Calculated properties

r²SCAN run on rhombohedral Hf₂Mn₃Ga (R3̄m), +0.5% (0001) biaxial strain finished: strain perpendicular to the (0001) plane = -0.387 %
r²SCAN run on CaZn3SeTe3 (R3m), -0.8% biaxial strain in the (0001) plane finished: strain perpendicular to the (0001) plane = 0.529 %
HSE run on rhombohedral lead hafnium oxide (PbHfO₃) (R3m), -0.75% (0001) biaxial strain finished: strain perpendicular to the (0001) plane = 0.616 %
r²SCAN run on ZnRhF6 (R-3), +1.6% biaxial strain in the (0001) plane finished: strain perpendicular to the (0001) plane = -1.157 %
r2SCAN+rVV10 run on trigonal Ti₅S₂Se₆Te₂ (P3m1), +2% (0001) biaxial strain finished: strain perpendicular to the (0001) plane = -1.310 %
HSE run on Ge3SeTe2 (P3m1), +1.2% biaxial strain in the (0001) plane finished: strain perpendicular to the (0001) plane = -1.281 %
r²SCAN run on AuZn5 (P-62m), -1% biaxial strain in the (0001) plane finished: strain perpendicular to the (0001) plane = 0.928 %
GGA-PBEsol run on rhombohedral AlBAs₂ (R3m), -2% (0001) biaxial strain finished: strain perpendicular to the (0001) plane = 0.802 %
r²SCAN run on rhombohedral lanthanum aluminium oxide, -3% (0001) biaxial strain finished: strain perpendicular to the (0001) plane = 1.415 %
r²SCAN run on trigonal In₂PAs (P3m1), -2.4% (0001) biaxial strain finished: strain perpendicular to the (0001) plane = 1.329 %
r²SCAN run on trigonal Al₂Tl₂SSe₃ (P3m1), -2% (0001) biaxial strain finished: strain perpendicular to the (0001) plane = 1.118 %
r2SCAN+rVV10 run on CdI2-type germanium(II) iodide (P3̄m1), +1.5% (0001) biaxial strain finished: strain perpendicular to the (0001) plane = -1.104 %
r²SCAN run on rhombohedral Cd₂Sc₃InO₈ (R3̄m), -1.2% (0001) biaxial strain finished: strain perpendicular to the (0001) plane = 0.986 %
HSE run on rhombohedral In₅Ga₂P₅As₂ (R3m), +0.75% (0001) biaxial strain finished: strain perpendicular to the (0001) plane = -0.392 %
r²SCAN run on PtCoO2 (R-3m), +2.4% biaxial strain in the (0001) plane finished: strain perpendicular to the (0001) plane = -1.026 %
r²SCAN run on SrHOI (P63mc), -1% biaxial strain in the (0001) plane finished: strain perpendicular to the (0001) plane = 0.491 %